Calculations on the splitting of surface-bound N2H4 into 2 surface-bound NH2 fragments on the (0001) face of ruthenium already carrying 5.9 NH per square nanometer (1.02 nm² surface supercell) with harmonic transition-state theory on optB88-vdW//rev-vdW-DF2 (remark: the same calculation in rev-vdW-DF2 missed its lab check on clean surfaces' barriers; any barrier to entering the layer is left out) yield a log10 of the reactive sticking coefficient at 300 °C, neglecting site blocking by the layer of 0.0.
With harmonic transition-state theory on optB88-vdW//rev-vdW-DF2, we obtain for the reaction Cu(hfac)2* → Cu(CF3C(O)CC(CF3)O)(hfac)* + H* on Al-terminated θ-CuAl2(001) precovered with 15.9 Al per nm² (1.83 nm² cell, hfac: hexafluoroacetylacetonate) (remark: the same calculation in rev-vdW-DF2 missed its lab check on clean surfaces' barriers; only an estimate, as no saddle converged; may be too fast, as any rise to the separated fragments isn't counted) a log10 of the fraction of gas-phase collisions with the surface that lead to reaction at 300 °C of 0.0.
Calculations on the reaction NH3* → NH2* + H* on Mo(110) precovered with 1.8 CH2CHCH2 per nm² (1.12 nm² cell) with harmonic transition-state theory on r2SCAN+rVV10//rev-vdW-DF2 (remark: the same calculation in rev-vdW-DF2 missed its lab check on clean surfaces' barriers; any barrier to entering the layer is left out) yield a log10 of the reactive sticking coefficient at 300 °C, neglecting site blocking by the layer of 0.0.
Calculations on H scission step SiH3OC(CF3)(CHC(CF3)(O))* → SiH2OC(CF3)(CHC(CF3)(O))* + H* on the (111) facet of Ir with harmonic transition-state theory on RPBE//rev-vdW-DF2 (remark: the path may rise further; it probably has a faster way to split; only an estimate, as no saddle converged) yield a log10 of the fraction of gas-phase collisions with the surface that lead to reaction at 300 °C of -9.5.